Q: What does r2SCAN+rVV10 give for V2Si2O7 in No. 2?
A: The highest magnetic moment on any atom is 1.52 Bohr magnetons, the saturation magnetization is 0.00 T and the energetic preference for ferromagnetism over the lowest-lying alternative ordering is -5 meV per magnetic atom.

Q: What does r2SCAN+U give for trirutile LiFe2F6 in No. 102?
A: The highest magnetic moment on any atom is 4.08 Bohr magnetons, the saturation magnetization is 0.00 T and the energetic preference for ferromagnetism over the lowest-lying alternative ordering is -36 meV per magnetic atom.